formula  case  method  remark  result
wurtzite AlN with Ca on 8.33% of the cation sites and Zr on 8.33% of the cation sites  (0001) film at -1% biaxial strain, one quasi-random Al40Ca4Zr4N48 cell, single domain  r2SCAN+rVV10  this method missed its lab check  piezoelectric modulus d33,f of a laterally clamped film along the surface normal 4.82 pm/V
gaseous SiMe2(SiH3)  name: dimethyl(silyl)silicon  binary-encounter-Bethe (BEB) theory on Hartree-Fock orbitals with an ωB97M-V threshold  not checked against measurements  rate coefficient for ionization by electron impact (Maxwell–Boltzmann distribution, k_BT_e = 2 eV) 7.7e-16 m³/s; rate coefficient for ionization by electron impact (Maxwell–Boltzmann distribution, k_BT_e = 3 eV) 4.5e-15 m³/s; rate coefficient for ionization by electron impact (Maxwell–Boltzmann distribution, k_BT_e = 5 eV) 2.4e-14 m³/s; rate coefficient for ionization by electron impact (Maxwell–Boltzmann distribution, k_BT_e = 10 eV) 1.1e-13 m³/s
oxygen vacancy with 2 incorporated fluorine atoms near the interface of amorphous Al2O3 on amorphous InGaZnO4  6.6 Å from interface 2 on the amorphous InGaZnO4 side  DFT-r2SCAN  one site in one model; includes a wider rearrangement of the stack; not checked against measurements  EB (positive = exothermic binding) from 2 atomic F, same charge 0 on both sides of the reaction 9.62 eV
wurtzite Al0.67Sc0.33N with Ga on 8.33% of the cation sites  stress-free, one quasi-random Al28Sc16Ga4N48 cell, single domain  r2SCAN+rVV10  this method missed its lab check  d33 21.4 pm/V; d31 -7.8 pm/V; d15 -2.5 pm/V; effective d33,f of a film clamped by its substrate, along c 11.63 pm/V